According to hybrid DFT (HSE06), H in an interstitial position neighboring O-site F (H_i–F_O) in zircon-type hafnium silicate (remark: the host may rearrange around F_O–H_i(-2)) has a (0/2-) charge transition level above the VBM of 6.33 eV and a (0/2-) charge transition level below the CBM of 0.92 eV. According to r2SCAN with HSE06 band edges, P-site S (S_P) in Mg3Si6P8 (P4_332, #212) (site 24e at 0.11 0.14 0.38) has a (+/-) charge transition level above the VBM of 2.04 eV and a (+/-) charge transition level below the CBM of 0.65 eV. At the hybrid DFT (HSE06) level, F in an interstitial position neighboring O-site C (F_i–C_O) in monoclinic hafnia (remark: C_O–F_i(+3) can rearrange into a lower defect; C_O–F_i(+1) can rearrange into a lower defect; C_O–F_i can rearrange into a lower defect) shows a (3+/+) charge transition level above the VBM of 2.87 eV and a (3+/+) charge transition level below the CBM of 2.82 eV. At the DFT (r2SCAN) level, Si-site Hf neighboring Si-site Al (Hf_Si–Al_Si) in alpha-quartz silica (remark: the host may rearrange around Al_Si–Hf_Si(+1)) shows a (+/0) charge transition level above the VBM of -0.31 eV. According to hybrid DFT (HSE06), S-site F (F_S) in BiCuPtS3 (P2_12_12_1, #19) (site 4a at 0.24 0.13 0.91) has a (+/-) charge transition level above the VBM of 0.89 eV and a (+/-) charge transition level below the CBM of 0.39 eV. At the r2SCAN with HSE06 band edges level, O-site N (N_O) in delta′-strontium metasilicate (site 4e at 0.32 0.06 0.54) shows a (3+/2+) charge transition level above the VBM of 0.75 eV, a (3+/2+) charge transition level below the CBM of 5.75 eV, a (0/-) charge transition level above the VBM of 2.22 eV and a (0/-) charge transition level below the CBM of 4.28 eV. At the r2SCAN+rVV10 with HSE06 band edges level, H in an interstitial position (H_i) in silicon disulfide (P2_1/c, #14) shows a (+/-) charge transition level above the VBM of 2.38 eV and a (+/-) charge transition level below the CBM of 1.71 eV. According to PBE0, Zr-site Nb neighboring O-site Cl (Nb_Zr–Cl_O) in m-zirconium dioxide has a (4+/2+) charge transition level above the VBM of 0.79 eV, a (2+/+) charge transition level above the VBM of 3.77 eV, a (+/0) charge transition level above the VBM of 4.32 eV, a (0/-) charge transition level above the VBM of 5.41 eV and a (-/2-) charge transition level above the VBM of 5.48 eV.